Calculated properties

monoclinic Sr2ZrIrO6 (strontium zirconium iridium oxide) [C2/m]; r²SCAN+D3(BJ); E$_{form}$: -2.77 eV atom⁻¹
GeBiSe$_{3}$ [R$\bar{3}$, No. 148]; PET-OMAD-S+D3(BJ) (machine-learned potential); average volume per atom: 25.0 A^3/atom
MnFePt$_{4}$Ga$_{2}$ [P4/mmm, No. 123]; HISS; net magnetization: 1.02 μB/atom
CuSiBiS [R3m, No. 160]; MACE-MPA-0+D3(BJ) (machine-learned potential); average volume per atom: 22.5 A^3/atom